Calculated properties

## transformation of Si(CH3)(NH2)2(NHSiH3) + H3PO4 into Si(CH3)(NH2)2(OP(O)(OH)2) + SiH3(NH2) with H2O as the solvent, in pure water, 1 M undissociated molecules, continuum solvation only
DLPNO-CCSD(T)/CBS//B3LYP-D4 plus ωB97M-V/SMD solvation results
remark: checked against only a few measurements
Gibbs free energy change for the reaction at 25 °C: -74.8 kJ/mol

## aqueous-phase reaction between HF and Si(OH)3(CH2Cl) forming CH3Cl and SiF(OH)3, in pure water, 1 M undissociated molecules, continuum solvation only
LC-ωPBE-D3(BJ)/SMD//B3LYP-D4 results
remark: checked against only a few measurements; the continuum hydrates HF too weakly
Gibbs free energy change for the reaction at 25 °C: -141.3 kJ/mol

## aqueous-phase reaction between HF and SiH2(OSiH3)2 forming SiH2F(OSiH3) and SiH3(OH), in pure water, 1 M undissociated molecules, continuum solvation only
ωB97M-V/SMD//B3LYP-D4 results
remark: checked against only a few measurements; the continuum hydrates HF too weakly
Gibbs free energy change for the reaction at 25 °C: -27.2 kJ/mol
ΔE_rxn (electronic): -23.5 kJ/mol

## reaction HBr + Al(OH)2(OAl(OH)2(H2O))(H2O) → AlBr(OH)2(H2O) + Al(OH)3(H2O) in water, in pure water, 1 M undissociated molecules, continuum solvation only
r2SCAN-D4/SMD//B3LYP-D4 results
remark: checked against only a few measurements
Gibbs free energy change for the reaction at 25 °C: 6.9 kJ/mol

## aqueous HF + SiF3(N(SiH3)2) reaction that gives SiF4 + SiH3(NHSiH3), in pure water, 1 M undissociated molecules, continuum solvation only
LC-ωPBE-D3(BJ)/SMD//B3LYP-D4 results
remark: checked against only a few measurements; the continuum hydrates HF too weakly
Gibbs free energy change for the reaction at 25 °C: -43.2 kJ/mol

## the aqueous reaction H2O2 + GeH2(GeH3)2 → H2O + GeH(OH)(GeH3)2, undissociated molecules at 1 mol/L in pure water, no explicit solvent
ωB97M-V/SMD//B3LYP-D4 results
remark: checked against only a few measurements
Gibbs free energy change for the reaction at 25 °C: -351.1 kJ/mol
ΔE_rxn (electronic): -367.5 kJ/mol

## the aqueous reaction H2O + GeH(GeH3)2(SiH3) → H2 + Ge(OH)(GeH3)2(SiH3), undissociated molecules at 1 mol/L in pure water, no explicit solvent
ωB97M-V/C-PCM//B3LYP-D4 results
remark: checked against only a few measurements
Gibbs free energy change for the reaction at 25 °C: 9.4 kJ/mol

## transformation of H2SO4 + SiF2(OH)(OSiH3) into SiF2(OH)(OS(O)2(OH)) + SiH3(OH) with H2O as the solvent, in pure water, 1 M undissociated molecules, continuum solvation only
DLPNO-CCSD(T)/CBS//B3LYP-D4 plus ωB97M-V/SMD solvation results
remark: checked against only a few measurements
Gibbs free energy change for the reaction at 25 °C: 40.1 kJ/mol

## aqueous-phase reaction between HBr and GaCl2(SbH2)(H2O) forming GaBrCl2(H2O) and SbH3, in pure water, 1 M undissociated molecules, continuum solvation only
r2SCAN-D4/SMD//B3LYP-D4 results
remark: checked against only a few measurements
Gibbs free energy change for the reaction at 25 °C: -54.5 kJ/mol

## reaction H2O + Zn(OH)(OIn(OH)2(H2O))(H2O)2 → In(OH)3(H2O) + Zn(OH)2(H2O)2 in water, in pure water, 1 M undissociated molecules, continuum solvation only
ωB97M-V/SMD//B3LYP-D4 results
remark: checked against only a few measurements
Gibbs free energy change for the reaction at 25 °C: 57.3 kJ/mol
ΔE_rxn (electronic): 100.3 kJ/mol

## aqueous-phase reaction between HF and Si(OH)(OSiH3)2(NHSiH3) forming SiH3(NH2) and SiF(OH)(OSiH3)2, in pure water, 1 M undissociated molecules, continuum solvation only
LC-ωPBE-D3(BJ)/SMD//B3LYP-D4 results
remark: checked against only a few measurements; the continuum hydrates HF too weakly
Gibbs free energy change for the reaction at 25 °C: -60.1 kJ/mol

## aqueous-phase reaction between Si(CH3)(OSiH3)3 and NH2OH forming Si(CH3)(ONH2)(OSiH3)2 and SiH3(OH), in pure water, 1 M undissociated molecules, continuum solvation only
r2SCAN-D4/SMD//B3LYP-D4 results
remark: checked against only a few measurements
Gibbs free energy change for the reaction at 25 °C: 15.5 kJ/mol

## reaction of [SiH(OH)(BH3)(SiH3)]⁻ with CH3C(O)OOH in water to give [Si(OH)2(BH3)(SiH3)]⁻ and CH3COOH, in pure water, 1 M undissociated molecules, continuum solvation only
LC-ωPBE-D3(BJ)/SMD//B3LYP-D4 results
remark: checked against only a few measurements
Gibbs free energy change for the reaction at 25 °C: -437.2 kJ/mol

## the aqueous reaction NH2OH + Si(OH)(NHSiH3)3 → Si(OH)(ONH2)(NHSiH3)2 + SiH3(NH2), undissociated molecules at 1 mol/L in pure water, no explicit solvent
PBE0-D3(BJ)/SMD//B3LYP-D4 results
remark: checked against only a few measurements
Gibbs free energy change for the reaction at 25 °C: -19.3 kJ/mol

## aqueous reaction H2O2 + H16OSi10 (SMILES O[SiH]1[SiH]2[SiH2][SiH]3[SiH2][SiH]([SiH2]2)[SiH2][SiH]1[SiH2]3) → H2O + H16O2Si10 (SMILES O[Si]1(O)[SiH]2[SiH2][SiH]3[SiH2][SiH]([SiH2]2)[SiH2][SiH]1[SiH2]3), in pure water, 1 M undissociated molecules, continuum solvation only
LC-ωPBE-D3(BJ)/SMD//B3LYP-D4 results
remark: checked against only a few measurements
Gibbs free energy change for the reaction at 25 °C: -432.9 kJ/mol

## aqueous-phase reaction between HF and Ga(OH)2(PH2)(H2O) forming PH3 and GaF(OH)2(H2O), in pure water, 1 M undissociated molecules, continuum solvation only
ωB97M-V/C-PCM//B3LYP-D4 results
remark: checked against only a few measurements
Gibbs free energy change for the reaction at 25 °C: -59.9 kJ/mol

## H2O + Mo(O)2(OH)(OMo(O)2(OH)) → 2 Mo(O)2(OH)2 (aqueous), in pure water, 1 M undissociated molecules, continuum solvation only
PBE0-D3(BJ)/SMD//B3LYP-D4 results
remark: checked against only a few measurements
Gibbs free energy change for the reaction at 25 °C: 5.8 kJ/mol

## aqueous HF + W(O)2(OH)(OW(O)2(OH)) reaction that gives W(O)2F(OH) + W(O)2(OH)2, in pure water, 1 M undissociated molecules, continuum solvation only
LC-ωPBE-D3(BJ)/SMD//B3LYP-D4 results
remark: checked against only a few measurements; the continuum hydrates HF too weakly
Gibbs free energy change for the reaction at 25 °C: -10.4 kJ/mol

## aqueous HCl + Nb(O)(OH)2(ONb(O)(OH)2) reaction that gives Nb(O)Cl(OH)2 + Nb(O)(OH)3, in pure water, 1 M undissociated molecules, continuum solvation only
DLPNO-CCSD(T)/CBS//B3LYP-D4 plus ωB97M-V/SMD solvation results
remark: checked against only a few measurements
Gibbs free energy change for the reaction at 25 °C: -12.5 kJ/mol

## aqueous-phase reaction between NH2OH and Si(OH)3(NHSiH3) forming Si(OH)3(ONH2) and SiH3(NH2), in pure water, 1 M undissociated molecules, continuum solvation only
PBE0-D3(BJ)/SMD//B3LYP-D4 results
remark: checked against only a few measurements
Gibbs free energy change for the reaction at 25 °C: -19.6 kJ/mol

## aqueous H2O + Si(OH)3(OP(O)(OH)2) reaction that gives H3PO4 + Si(OH)4, in pure water, 1 M undissociated molecules, continuum solvation only
ωB97M-V/SMD//B3LYP-D4 results
remark: checked against only a few measurements
Gibbs free energy change for the reaction at 25 °C: -7.4 kJ/mol
ΔE_rxn (electronic): 11.2 kJ/mol

## aqueous-phase reaction between HCl and Si(OH)2(SiH3)2 forming SiCl(OH)2(SiH3) and SiH4, in pure water, 1 M undissociated molecules, continuum solvation only
PBE0-D3(BJ)/SMD//B3LYP-D4 results
remark: checked against only a few measurements
Gibbs free energy change for the reaction at 25 °C: -107.9 kJ/mol

## aqueous reaction Si(CH3)3(NHSi(NH2)3) + H3PO4 → Si(CH3)3(NH2) + Si(NH2)3(OP(O)(OH)2), in pure water, 1 M undissociated molecules, continuum solvation only
DLPNO-CCSD(T)/CBS//B3LYP-D4 plus ωB97M-V/SMD solvation results
remark: checked against only a few measurements
Gibbs free energy change for the reaction at 25 °C: -75.8 kJ/mol

## the aqueous reaction Br2 + Te(GeH3)(GeH2OH) → TeBr(GeH3) + GeH2Br(OH), undissociated molecules at 1 mol/L in pure water, no explicit solvent
ωB97M-V/C-PCM//B3LYP-D4 results
remark: checked against only a few measurements
Gibbs free energy change for the reaction at 25 °C: -139.1 kJ/mol

## the aqueous reaction HBr + W(O)2(OH)(OW(O)2(OH)) → W(O)2Br(OH) + W(O)2(OH)2, undissociated molecules at 1 mol/L in pure water, no explicit solvent
ωB97M-V/SMD//B3LYP-D4 results
remark: checked against only a few measurements
Gibbs free energy change for the reaction at 25 °C: -2.3 kJ/mol
ΔE_rxn (electronic): -0.5 kJ/mol

## the aqueous reaction H2O2 + SiH(SiH3)(OSiH3)2 → H2O + SiH(OSiH3)3, undissociated molecules at 1 mol/L in pure water, no explicit solvent
ωB97M-V/SMD//B3LYP-D4 results
remark: checked against only a few measurements
Gibbs free energy change for the reaction at 25 °C: -552.4 kJ/mol
ΔE_rxn (electronic): -570.7 kJ/mol

## aqueous-phase reaction between Si(CH3)3(OSiH3) and HF forming SiF(CH3)3 and SiH3(OH), in pure water, 1 M undissociated molecules, continuum solvation only
r2SCAN-D4/SMD//B3LYP-D4 results
remark: checked against only a few measurements; the continuum hydrates HF too weakly
Gibbs free energy change for the reaction at 25 °C: -38.8 kJ/mol

## the aqueous reaction Br2 + InCl2(SbH2)(H2O) → SbH2Br + InBrCl2(H2O), undissociated molecules at 1 mol/L in pure water, no explicit solvent
DLPNO-CCSD(T)/CBS//B3LYP-D4 plus ωB97M-V/SMD solvation results
remark: checked against only a few measurements
Gibbs free energy change for the reaction at 25 °C: -216.2 kJ/mol

## the aqueous reaction CH3C(O)OOH + GeH(OH)(SiH3)2 → CH3COOH + Ge(OH)2(SiH3)2, undissociated molecules at 1 mol/L in pure water, no explicit solvent
ωB97M-V/SMD//B3LYP-D4 results
remark: checked against only a few measurements
Gibbs free energy change for the reaction at 25 °C: -376.1 kJ/mol
ΔE_rxn (electronic): -383.8 kJ/mol

## reaction of Si(NH2)3(N(SiH3)2) with H2O2 in water to form Si(NH2)3(OOH) and SiH3(NHSiH3), in pure water, 1 M undissociated molecules, continuum solvation only
DLPNO-CCSD(T)/CBS//B3LYP-D4 plus ωB97M-V/SMD solvation results
remark: checked against only a few measurements
Gibbs free energy change for the reaction at 25 °C: -25.8 kJ/mol

## the aqueous reaction HF + GeH(OH)(GeH3)2 → H2O + GeHF(GeH3)2, undissociated molecules at 1 mol/L in pure water, no explicit solvent
LC-ωPBE-D3(BJ)/SMD//B3LYP-D4 results
remark: checked against only a few measurements; the continuum hydrates HF too weakly
Gibbs free energy change for the reaction at 25 °C: -32.4 kJ/mol

## aqueous-phase reaction between HCl and Ge(OH)(GeH3)3 forming H2O and GeCl(GeH3)3, in pure water, 1 M undissociated molecules, continuum solvation only
DLPNO-CCSD(T)/CBS//B3LYP-D4 plus ωB97M-V/SMD solvation results
remark: checked against only a few measurements
Gibbs free energy change for the reaction at 25 °C: -62.7 kJ/mol